CaAu2 in Imma by r²SCAN (remark: not checked against measurements) => PDOS_Ca-s(E_F)/ΣPDOS(E_F) 27 %, PDOS_Ca-p(E_F)/ΣPDOS(E_F) 4 %, Ca d contribution to the projected density of states at the Fermi level 12 %, PDOS_Au-s(E_F)/ΣPDOS(E_F) 25 %, PDOS_Au-p(E_F)/ΣPDOS(E_F) 21 %, Au d contribution to the projected density of states at the Fermi level 11 %